DFT results

Within BEEF-vdW, monoclinic Nb6C5 (C2/m) is found to have an electronic density of states near the Fermi level (within about 0.4 eV) of 0.358 states/eV per atom.